{"formula": "CuPt3Y2Ge4", "sg": "C222", "xc": "DFT-PBEsol", "DOS within ~0.4 eV of EF [states/eV per atom]": 0.426}
{"formula": "VLiSi2O6(001)", "sg": "C2/c", "case": "4.9 Å thick layer", "xc": "hybrid DFT (HSE06)", "magnetization M [μ_B/atom]": 0.20}
{"formula": "Ga2In2Se3S", "sg": "Fmm2", "xc": "DFT (LDA)", "remark": "doubtful: it includes the strain energy of another functional's geometry", "E_f [eV per atom]": -0.47}
{"formula": "Ga2InTeSe2", "sg": "Cm", "xc": "HSE12s", "electron effective mass m* [m_0]": 0.14}
{"formula": "Ga2ZnAuSr", "sg": "I-4m2", "case": "neutral H interstitial (H_i), 25-atom cell, μi = μi(pure element)", "xc": "DFT (r2SCAN)", "formation energy E_f [eV]": 0.12}
{"formula": "TaScO4", "sg": "P2/m", "case": "sheet, 2 monolayers", "xc": "HISS+SOC", "IP [eV]": 9.80}
{"formula": "Y4N2STe2", "sg": "C2/m", "case": "neutral Te-site vacancy (VTe), simulation box of 27 atoms", "xc": "r2SCAN+D3(BJ)-ATM", "remark": "doubtful: the moment doesn't fit the electron count, so bands are partly filled on this k-mesh", "computed largest gap near EF [eV]": 0.916, "computed gap between the highest occupied and lowest unoccupied levels [eV]": 0.000}
{"formula": "SnTiS3Se", "sg": "Imm2", "case": "As substituting for Se (AsSe), 1/6 substitution", "xc": "DFT (r2SCAN)", "DOS within ~0.4 eV of EF [states/eV per atom]": 0.210}
{"formula": "Zn5NiTi2(100)", "sg": "I4/mmm", "case": "7.7 Å thick layer", "xc": "DFT (r2SCAN)", "remark": "doubtful", "workfunction [eV]": 4.04}
{"formula": "Rb2Li2ZrTe4", "sg": "C2", "case": "neutral Li-on-Zr antisite, 36-atom cell, from the pure elements", "xc": "vdW-DF-cx", "remark": "doubtful: it includes the strain energy of another functional's geometry", "formation energy E_f [eV]": 2.45}
{"formula": "Al5Co2", "sg": "P6_3/mmc", "case": "Ni substituting for Co (NiCo) (6-fold site), 1/8 substitution", "xc": "DFT-PBEsol", "DOS within ~0.4 eV of EF [states/eV per atom]": 0.280}
{"formula": "Ru(11-20)", "sg": "R-3m", "case": "5.4 Å thick layer", "xc": "DFT-PBEsol", "DOS within ~0.2 eV of EF [states/eV per atom]": 1.217}